Simulation summary

| Compound | Symmetry | System | Functional | Remark | Result |
|---|---|---|---|---|---|
| NaAg2 | Fd-3m | r2SCAN structure | LAK + Boltzmann transport with a constant mean free path | the same calculation in r2SCAN missed its lab check | apparent carrier concentration from the magnitude of the mean Hall coefficient at 295 K 3.75 ×10²² cm⁻³; Hall mobility μH at 295 K per nanometer of mean free path 1.25 cm² V⁻¹ s⁻¹ |
| (010) 180° DW in polar Pca21-phase Hf0.5Zr0.5O2 | - | with the tetragonal pattern reversed and the polar layers in register, which is locally Pbca, cations ordered in planes that alternate along c, at -3% biaxial strain across the polar axis | r2SCAN+rVV10 | - | d_mean(Hf) inside a domain 2.118 Å; d_mean(Zr) inside a domain 2.134 Å; lav(Hf), domain wall 2.117 Å; lav(Zr), domain wall 2.132 Å; avg. Hf bond length, DW migration TS 2.105 Å; avg. Zr bond length, DW migration TS 2.120 Å |
| amorphous indium gallium oxide with an atomic In:Ga ratio of 1:5 | - | Ga atom (neighbours O at 1.88, 1.93, 2.00 and 2.16 Å; H at 1.55 Å; nearest metal Ga at 2.83 Å; 1.55 Å from the defect) at an O vacancy holding two H (charge +2; as one H on metal and a hydroxyl; the missing O was bonded to 3 Ga; nearest metals Ga at 2.0 Å, Ga at 2.2 Å, Ga at 2.6 Å, Ga at 3.2 Å and Ga at 3.4 Å) | r2SCAN | not checked against measurements; a learned potential made the glass; without the cell's charged background, about 0.2 eV higher per unit of positive charge; with the core hole its sign may differ | initial-state chemical shift of the Ga 1s binding energy from its mean in the defect-free film 0.02 eV; change in the atom's initial-state Ga 1s binding energy on introducing the defect 0.09 eV |
| bare W(110) surface | - | reaction MoCl5 → MoCl4* + Cl* at a full inhibitor layer of N,N-dimethylaniline (bound by PhNMe2 → C8H10N* + ½ H2; 2.0 per nm²), less one molecule per cell,, surface cell area 1.48 nm², p = 10 Pa | transition-state theory on rev-vdW-DF2//r2SCAN+rVV10 | not checked against measurements; with estimated vibrations | log10 of the forward rate constant from the adsorbed state (s⁻¹) at 400 °C 11.6 |